Y$_{5}$As$_{3}$ [P6$_{3}$/mcm, No. 193]
functional: r2SCAN, from the optical spectrum
plasma energy of the free electrons: 2.58 eV

Cu11Zn3GeS15 [Cm]
functional: r2SCAN, from the optical spectrum
plasma energy of the free electrons: 2.51 eV